According to the study of adsorption in HSE06+D4 (starting from r2SCAN's structures), the (112̄0) facet of rhombohedral ZnBeTe₂ (R3m) (slab: large) has an adsorption energy E_ads of NH₃ calculated using HSE06 with the D4 dispersion correction of -1.70 eV.